Computed values

rhombohedral SnSi6Ge7 (R3, no. 146) ((0001) biaxial strain, ε = +1.6%) was studied in GGA-PBEsol, where its calculated smallest direct gap equals 0.821 eV.